Simulation summary

Q: What does HSE06 on r2SCAN+rVV10 geometries give for a single GeSe sheet adopting the SnS crystal structure (at -2% strain along the armchair axis with the other axis held, in a form with no polar shift, on the polar form's lattice) (remark: not checked against measurements)?
A: The ΔE vs. the polar structure is 418.52 meV per 4-atom cell.

Task: estimate the DFT-LDA result for a single SnSe sheet adopting the SnS crystal structure (at +4% strain along the armchair axis with the other axis held, in a form with no polar shift, on the polar form's lattice) (remark: not checked against measurements).
Answer: ΔE vs. the polar structure 15.69 meV per 4-atom cell

Q: What does r2SCAN+rVV10 give for the SnS-type phase of monolayer SnS (at +1% biaxial strain, in a form with no polar shift, on the polar form's lattice) (remark: not checked against measurements)?
A: The ΔE vs. the polar structure is 152.56 meV per 4-atom cell.

Task: estimate the r2SCAN+rVV10 result for a single SnTe sheet adopting the SnS crystal structure (in a form with no polar shift, on the polar form's lattice) (remark: not checked against measurements).
Answer: ΔE vs. the polar structure 15.22 meV per 4-atom cell